Calculated properties

Within r²SCAN, Cu4Au5Ga2 [No. 12] is found to have a Fermi-level DOS projected onto Cu 3d orbitals (per eV per Cu atom) of 0.097, a Fermi-level DOS projected onto Au 5d orbitals (per eV per Au atom) of 0.088, a Fermi-level DOS projected onto Ga 4s orbitals (per eV per Ga atom) of 0.13 and a Fermi-level DOS projected onto Ga 4p orbitals (per eV per Ga atom) of 0.37.

quadruple perovskite CaCu3Mn4O12 was studied in r²SCAN+U shifted to the HSE06 gap, where its refractive index extrapolated to infinite wavelength equals 2.77, its high-frequency dielectric constant equals 7.65, its refractive index n (λ = 589 nm) equals 3.18, its direct absorption onset at α = 1 μm⁻¹ equals 2.19 eV, its theoretical absorption onset relative to the band gap equals 0.90 eV and its direct absorption onset at α = 10 μm⁻¹ equals 2.84 eV.

Ba2PuO2(AsO4)2 [No. 12] was studied in r²SCAN+U, where its Pu local moment equals 1.64 μ_B.

Within HSE, TlTiVCl6 [No. 15] is found to have a size of the largest magnetic moment inside any vanadium atomic sphere of 2.49 μ_B and a size of the largest magnetic moment inside any titanium atomic sphere of 0.84 μ_B.

KCaMoF6 [No. 163] was studied in r²SCAN+U, where its unsigned quadrupole coupling constant (QCC) of Ca equals 2.88 MHz, its highest nuclear quadrupole resonance frequency of calcium equals 0.617 MHz, its Mo-site Vzz equals 2.21 ×10²¹ V/m², its (Vxx − Vyy)/Vzz at the Mo site equals 0.00, its unsigned quadrupole coupling constant (QCC) of Mo equals 1.18 MHz and its highest nuclear quadrupole resonance frequency of molybdenum equals 0.353 MHz.

LaAu2AlGe [No. 129] was studied in r²SCAN, where its R(450 nm) equals 50 %, its R(550 nm) equals 50 %, its R(633 nm) equals 48 % and its R(650 nm) equals 49 %.

Within r²SCAN, Zr2Co2Sn [Cmmm] is found to have an unsigned quadrupole coupling constant (QCC) of Co of 43.9 MHz, a highest nuclear quadrupole resonance frequency of cobalt of 8.56 MHz, a Sn-site Vzz of 15.7 ×10²¹ V/m² and a (Vxx − Vyy)/Vzz at the Sn site of 0.92.

Within r²SCAN, Pt3Sn2Sb [No. 63] is found to have an elastic constant C11 of 186 GPa, an elastic constant C12 of 132 GPa, an elastic constant C13 of 94.3 GPa, an elastic constant C22 of 190 GPa, an elastic constant C23 of 93.9 GPa and an elastic constant C33 of 281 GPa.

Within r²SCAN, Fe3NiAl4 [P2/m] is found to have a Fermi-level DOS projected onto Ni 3d orbitals (per eV per Ni atom) of 0.28, a Fermi-level DOS projected onto Fe 3d orbitals (per eV per Fe atom) of 0.65 and a Fermi-level DOS projected onto Al 3p orbitals (per eV per Al atom) of 0.14.

Within r²SCAN+U+rVV10, MgNiCo5O12 [No. 1] is found to have an average QTAIM charge of Mg of 1.77 e, an average QTAIM charge of Ni of 1.49 e, an average QTAIM charge of Co of 1.61 e and an average QTAIM charge of O of -0.94 e.

Ba3Zn2In2 [No. 12] was studied in r²SCAN (remark: metallic, and in good metals electrons carry most of the heat), where its Pugh's ductility index (B/G) equals 2.18, its longitudinal sound velocity vL equals 2.78 km s⁻¹, its shear wave velocity equals 1.48 km s⁻¹, its average sound velocity equals 1.66 km s⁻¹, its Debye temperature θD equals 150 K and its κL,min equals 0.30 W/m·K.

Within r²SCAN, CrNi5As [No. 123] is found to have an atomic volume of 12.0 Å^3/atom.